Q: What does RPBE give for Ni solute at the Σ9 (111)/(-1-15)[1-10] asymmetric tilt GB in fcc Cu (A = 1.00 nm² per solute) (remark: the same calculation in r2SCAN missed its lab check)?
A: The segregation energy from a substitutional site in bulk Cu (negative if bound) (most stable site) is -0.01 eV.